Computed values

formula; space group; theory; shear modulus [GPa]; Young's modulus [GPa]; measured
KMn3N; P4/mmm; r²SCAN; 15; 41; -
Ag4 Al1; I4/m, #87; r²SCAN; 23; 65; -
Hf5Zr3Ti; P-62m; r²SCAN; 62; 156; -
ordered Ga0.25Al0.75As; R3m, #160; r²SCAN; 46; 114; -
ordered AgBe3Ga0.5Al0.5O5; Pm, #6; r²SCAN; 93; 242; -
MoB-type WB; -; GGA-PBEsol; 217; 542; WB (β, orthorhombic Bf CrB-type, Cmcm): Young's modulus = 608 GPa
GeSbS; P2221; r2SCAN+rVV10; 17; 42; -
Cr1 Na1 O6 Se2; P3, #143; r2SCAN+U; 35; 83; -